FeRhNi<sub>4</sub> (Amm2) was studied in PBEsol, where its bulk modulus B<sub>0</sub> equals 231 GPa.

Within vdW-DF-C09, NbIn2 (P4/mmm) is found to have a N(E) within ~0.2 eV of E<sub>F</sub> of 0.375 states/eV per atom, an average Fermi velocity of 5.804 10⁵ m/s, a Drude plasma energy ħω_p averaged over directions of 4.252 eV, an ab-plane unscreened plasma frequency of 4.926 eV, an intraband plasma frequency ω<sub>p</sub> (E ∥ c) of 2.388 eV and a direction-averaged ρλ of 18.34 10⁻¹⁶ Ω m².

Within MS2, Sn<sub>2</sub>SiS<sub>2</sub>Se<sub>4</sub> (P3m1) (pressurized to 1 GPa) is found to have a computed lowest direct bandgap of 1.031 eV.

Within vdW-DF3-opt1, PtInF6 (C2/m) (remark: doubtful: the average over energy may be far from the value at the Fermi level itself, and can even change the other way) is found to have a N(E) within ~0.2 eV of E<sub>F</sub> of 0.619 states/eV per atom.

TiIrAl<sub>5</sub> (P4/mmm) was studied in WC, where its computed band gap equals 0.00 eV.

In experiments on SrAl2O4 (P21), the formation enthalpy is -2340.5 kJ/mol, or -3.4654 eV/atom (298 K). SrAl2O4 (P21) was studied in LDA (remark: doubtful: it includes the strain energy of another functional's geometry), where its formation enthalpy equals -3.42 eV/atom.

Within Stillinger-Weber (force field), Cd<sub>2</sub>Zn<sub>2</sub>Se<sub>3</sub>Te (R3m) (remark: without LO-TO splitting) is found to have a top zone-centre optical mode of 307 cm^-1.

ordered Zn<sub>0.5</sub>Cd<sub>0.5</sub>O (P4/mmm) was studied in vdW-DF2 (remark: without LO-TO splitting), where its top zone-centre optical mode equals 428 cm^-1.